We ran r2SCAN ΔSCF on r2SCAN+rVV10 geometries on a surface W atom (bonded to 10 W, and to C and Ru of the adsorbate; 0.1 Å above the adsorbate-free surface's top heavy atom) beside the adsorbed product of the step Ru(dmbd)(CO)3 → Ru(dmbd)(CO)2* + CO* (dmbd = 2,3-dimethylbutadiene) on bare W(110) (coverage 0.88 per nm²) (remark: its lab check passed, but had no case like this; the product may have lower forms) and found that its W 4f7/2 BE (vs. EF, one-point calibration to experiment) is 31.25 eV, its XPS chemical shift of W 4f7/2 from the substrate component is -0.14 eV, its W 4f7/2 initial-state shift vs. the substrate line is -0.10 eV and its ΔBE_final(W 4f7/2) vs. substrate peak is -0.04 eV.